DFT results

## single oxygen vacancy with an added NH unit near the amorphous SiO2/amorphous InGaZnO4 heterointerface, 0.8 Å into the amorphous InGaZnO4 from interface 1
hybrid DFT (HSE06) results
remark: one site in one model; not checked against measurements
dissociation energy into the defect plus a free NH radical (positive if bound), charge +1 conserved: 4.54 eV
dissociation energy into the defect plus a free NH radical (positive if bound), charge 0 conserved: 6.16 eV